Calculated properties

At the rev-vdW-DF2 level, WMo3S2Te6 (No. 6) shows an E_form of -0.4 eV/atom.